Calculated properties

HISS run on Ta2SnO6 (C2/m, monoclinic), (010)-oriented surface, 3.8 Å film finished: theoretical E_g = 3.38 eV
DFT (PBEsol) run on CsBC4N4 (C2/c, monoclinic), Ge replacing B, 1 in 4 (remark: doubtful: the cell isn't fully relaxed) finished: total magnetic moment per cell = 1 μ_B, largest local magnetic moment (spin contribution) = 0.069 μ_B
DFT (PBEsol) run on MgZrZn2, (110) film, about 12 Å thick, with Hf for the outermost Mg finished: average DOS within approximately ±0.2 eV of the Fermi level = 0.704 states/eV per atom
BEEF-vdW run on Ti2VSn, (110) surface slab, about 12 Å thick (on the ordered crystal's own axes) (remark: doubtful: the cells may be in different spin or electronic states, so their differences needn't come from the stated change) finished: average DOS within approximately ±0.2 eV of the Fermi level = 1.156 states/eV per atom
HSE12+SOC run on SrCa2Te3 (Immm, orthorhombic) finished: theoretical direct band gap = 3.102 eV
DFT-LDA run on ordered In0.125Ga0.5Al0.375Sb (R3m, rhombohedral), Cd replacing Ga (site 4 of 4), 1 in 16 (remark: doubtful: it includes the strain energy of another functional's geometry) finished: ΔE_sub = 0.65 eV
r2SCAN meta-GGA run on ordered Pb4SnS2.5Se2.5 (P-1, triclinic), Ga replacing Sn, 1 in 4 (remark: doubtful) finished: ΔE_sub = 0.60 eV
r2SCAN meta-GGA run on ordered In0.8Ga0.2As (Cm, monoclinic), neutral In-site vacancy (site 4 of 4), 30-atom cell finished: mean outward NN displacement Δr around the defect = -0.253 Å, largest host-atom relaxation distance = 0.322 Å
HSE06 hybrid DFT run on ordered Rb0.5Cs0.5Au2As0.5P0.5 (F222, orthorhombic) finished: theoretical E_g = 1.71 eV
PET-OMat-S (machine-learned potential) run on Mn10FeCoNi8 (I4/m) finished: transverse elastic wave velocity in the polycrystal = 2.767 km s⁻¹, Debye temperature from elastic constants = 401.3 K
vdW-DF run on Sc2Fe2CSn2 (C2/m, monoclinic), (010)-oriented surface, 8.4 Å film finished: vacuum work function = 3.49 eV
MACE-MPA-0+D3(BJ) (machine-learned potential) run on HfS3 (P21/m), Ce substituting for Hf, 1 in 12 finished: ΔE_sub = -0.04 eV